crystal  case  theory  remark  energy of the non-flat (heaped or upright) geometry referenced to the flat-lying geometry [eV]
Co_4/TiN(111) with 1 ML O in the next-layer N sites and H bonded to 1/3 of the O  adsorbed without reacting with the surface  RPBE  the same calculation in r2SCAN+rVV10 missed its lab check; rests on an intact structure that is metastable against reacting with the surface; an idealized termination  -1.36
cluster of 6 Pd atoms on a single layer of 1T-PtSe<sub>2</sub>  adsorbed without reacting with the surface  r2SCAN+rVV10  this method missed its lab check; rests on an intact structure that is metastable against reacting with the surface  0.21
a 2-atom Ag cluster on monolayer MoSe2  unreacted with the surface  rev-vdW-DF2  the same calculation in r2SCAN+rVV10 missed its lab check  0.03
a 2-atom Ta cluster on β-Si3N4(10-10) with 4.5 NH2 and 4.5 NH per nm²  unreacted with the surface  rev-vdW-DF2  the same calculation in r2SCAN+rVV10 missed its lab check; may include a change of the surface itself; rests on an intact structure that is metastable against reacting with the surface; the flat form isn't level  -0.30
Pd_6 cluster on the bare buckled-dimer Si(100) surface in its p(2×2) cell  adsorbed without reacting with the surface  r2SCAN+rVV10  this method missed its lab check; an atom lies within the surface; a larger cell may hold a lower, longer shape; rests on an intact structure that is metastable against reacting with the surface; the flat form isn't level  0.49
6-atom Zn cluster on hydroxylated α-Al<sub>2</sub>O<sub>3</sub>(0001), with 15.3 bridging OH per nm²  adsorbed without reacting with the surface  HSE06+D3(BJ)//r2SCAN+rVV10  the same calculation in r2SCAN+rVV10 missed its lab check; the flat form isn't level  -0.16
cluster of 4 W atoms on the bare monoclinic WO<sub>3</sub>(001) surface  adsorbed without reacting with the surface  DFT-PBEsol  the same calculation in r2SCAN+rVV10 missed its lab check; may include a change of the surface itself; an atom lies within the surface; rests on an intact structure that is metastable against reacting with the surface  0.42
Au_4 on single-layer MoTe<sub>2</sub>  adsorbed without reacting with the surface  r2SCAN+rVV10  this method missed its lab check; the flat form isn't level  -0.27